First-principles data

| crystal | space group | system | theory | remark | result |
|---|---|---|---|---|---|
| TaNbCrRu | - | thin (110)-oriented layer, approx. thickness 11 Å, Ti instead of the outermost Cr | r2SCAN meta-GGA | - | electronic DOS in a window of about ±0.2 eV centered on the Fermi energy 0.790 states/eV per atom |
| ZrNb3N4 | No. 187 | (11-20) surface plane, d_slab = 6.0 Å | HSE06 hybrid DFT | - | electronic DOS in a window of about ±0.2 eV centered on the Fermi energy 0.448 states/eV per atom |
| ScAg2Zn | No. 63 | (001) surface plane, d_slab = 4.6 Å | DFT-LDA | - | electronic DOS in a window of about ±0.2 eV centered on the Fermi energy 0.717 states/eV per atom |
| CaYZn4 | No. 71 | (100) surface plane, d_slab = 8.8 Å | DFT-LDA | - | electronic DOS in a window of about ±0.2 eV centered on the Fermi energy 0.881 states/eV per atom |
| BaCd2 | No. 74 | (110) surface plane, d_slab = 11.0 Å | HSE06 hybrid DFT | - | electronic DOS in a window of about ±0.2 eV centered on the Fermi energy 0.677 states/eV per atom |
| YbAl2Ge2 | - | (0001) film, about 14 Å thick, with Ga for the outermost Al | rMS-RPBEl | doubtful | electronic DOS in a window of about ±0.2 eV centered on the Fermi energy 0.100 states/eV per atom |
| VPtS4 | No. 12 | 2D form, N = 2 layers | r2SCAN+D3(BJ) | - | electronic DOS in a window of about ±0.2 eV centered on the Fermi energy 0.223 states/eV per atom; spin polarization P close to the Fermi level 58.57 %; largest atomic spin magnetic moment 1.134 μ_B |
| MoRhPt | No. 107 | (110) surface plane, d_slab = 5.8 Å | BEEF-vdW | - | electronic DOS in a window of about ±0.2 eV centered on the Fermi energy 1.301 states/eV per atom |
| Hf3VS2Se6 | Cm | sheet, 1 layer | DFT-LDA | - | electronic DOS in a window of about ±0.2 eV centered on the Fermi energy 0.440 states/eV per atom; spin polarization P close to the Fermi level 88.85 %; largest atomic spin magnetic moment 1.116 μ_B |
| Ti2Rh | No. 139 | (001) surface plane, d_slab = 19.4 Å | r2SCAN meta-GGA | - | electronic DOS in a window of about ±0.2 eV centered on the Fermi energy 0.967 states/eV per atom |
| Ta2Ru3 | No. 139 | (110) surface plane, d_slab = 4.5 Å | DFT (PBEsol) | doubtful | electronic DOS in a window of about ±0.2 eV centered on the Fermi energy 0.851 states/eV per atom |
| Pd7In3 | No. 12 | (110) surface plane, d_slab = 7.8 Å | r2SCAN meta-GGA | - | electronic DOS in a window of about ±0.2 eV centered on the Fermi energy 0.396 states/eV per atom |
| Ag2Al | P4/nmm | (101) surface, 11.1 Å film | HSE06 hybrid DFT | - | electronic DOS in a window of about ±0.2 eV centered on the Fermi energy 0.270 states/eV per atom |
| TiMoCu | No. 129 | (100) surface plane, d_slab = 7.8 Å | DFT (PBEsol) | - | electronic DOS in a window of about ±0.2 eV centered on the Fermi energy 0.976 states/eV per atom |
| MnS5F | No. 1 | 2D form, N = 2 layers | HSE06 hybrid DFT | - | electronic DOS in a window of about ±0.2 eV centered on the Fermi energy 0.253 states/eV per atom; spin polarization P close to the Fermi level 36.50 %; largest atomic spin magnetic moment 4.072 μ_B |
| BaCu2In | P63/mmc | (10-10) surface, 3.9 Å film | DFT-LDA | doubtful | electronic DOS in a window of about ±0.2 eV centered on the Fermi energy 0.697 states/eV per atom |
| TiTaZnC | No. 160 | (11-20) surface plane, d_slab = 6.1 Å | HISS+SOC | - | electronic DOS in a window of about ±0.2 eV centered on the Fermi energy 0.482 states/eV per atom |
| RhPtPd2Ga2 | - | thin (110)-oriented layer, slab thickness of about 7 Å, indexed in the ordered cell, Ga atoms nearest the surface replaced with Sn | HSE06 hybrid DFT | - | electronic DOS in a window of about ±0.2 eV centered on the Fermi energy 0.362 states/eV per atom |
| MgCo3Al2 | - | (110) film, about 8 Å thick, with Tl for the outermost Al | DFT (PBEsol) | - | electronic DOS in a window of about ±0.2 eV centered on the Fermi energy 1.230 states/eV per atom; spin polarization P close to the Fermi level -50.56 %; largest atomic spin magnetic moment 1.182 μ_B |
| PdAu2Sn6 | - | thin (100)-oriented layer, slab thickness of about 10 Å, indexed in the ordered cell, Sn atoms nearest the surface replaced with In | r2SCAN meta-GGA | - | electronic DOS in a window of about ±0.2 eV centered on the Fermi energy 0.327 states/eV per atom |
| Nb3W3Mo2 | No. 71 | - | DFT (PBEsol) | - | electronic DOS in a window of about ±0.2 eV centered on the Fermi energy 0.480 states/eV per atom; G_Hill 106.6 GPa; Young's modulus (Voigt–Reuss–Hill average) 281.2 GPa; Poisson's ratio (Voigt–Reuss–Hill average) 0.320; isotropic aggregate V_P 5.532 km/s; speed of sound (shear waves, polycrystal) 2.848 km/s |
| Sc4AsTe3 | I4/mmm | - | DFT (PBEsol) | - | electronic DOS in a window of about ±0.2 eV centered on the Fermi energy 0.517 states/eV per atom; G_Hill 37.29 GPa; Young's modulus (Voigt–Reuss–Hill average) 95.51 GPa; elastic stiffness constant C11 182.7 GPa; elastic stiffness constant C12 22.76 GPa; elastic stiffness constant C13 25.43 GPa |
| CoPt2Ni | Pmm2 | (110) surface, 6.5 Å film | r2SCAN meta-GGA | - | electronic DOS in a window of about ±0.2 eV centered on the Fermi energy 0.839 states/eV per atom; largest atomic spin magnetic moment 2.212 μ_B |
| Mg2Y2Cu | No. 72 | - | DFT-LDA | - | electronic DOS in a window of about ±0.2 eV centered on the Fermi energy 0.842 states/eV per atom |
| BaAg3In | No. 107 | (100) surface plane, d_slab = 10.0 Å | HSE06 hybrid DFT | - | electronic DOS in a window of about ±0.2 eV centered on the Fermi energy 0.307 states/eV per atom |
| Ni4ZnAl | No. 12 | - | HISS | - | electronic DOS in a window of about ±0.2 eV centered on the Fermi energy 0.358 states/eV per atom |
| CoCu5Al | No. 107 | (100) surface plane, d_slab = 6.5 Å | HSE06 hybrid DFT | - | electronic DOS in a window of about ±0.2 eV centered on the Fermi energy 0.222 states/eV per atom; spin polarization P close to the Fermi level -9.00 %; largest atomic spin magnetic moment 2.227 μ_B |
| TbIr2B2 | No. 70 | (010) surface plane, d_slab = 9.2 Å | DFT (PBEsol) | - | electronic DOS in a window of about ±0.2 eV centered on the Fermi energy 1.786 states/eV per atom; spin polarization P close to the Fermi level -75.24 %; largest atomic spin magnetic moment 5.816 μ_B |
| Co5Pd3 | No. 156 | - | DFT-LDA | - | electronic DOS in a window of about ±0.2 eV centered on the Fermi energy 0.947 states/eV per atom; spin polarization P close to the Fermi level -59.76 %; largest atomic spin magnetic moment 1.734 μ_B |
| IrRh3 | No. 47 | (110) surface plane, d_slab = 6.6 Å | DFT (PBEsol) | - | electronic DOS in a window of about ±0.2 eV centered on the Fermi energy 1.507 states/eV per atom |
| Mg5ZnGa6 | No. 71 | (001) surface plane, d_slab = 19.0 Å | DFT-LDA | - | electronic DOS in a window of about ±0.2 eV centered on the Fermi energy 0.382 states/eV per atom |
| Ir4Zn5 | No. 139 | - | r2SCAN meta-GGA | - | electronic DOS in a window of about ±0.2 eV centered on the Fermi energy 0.562 states/eV per atom |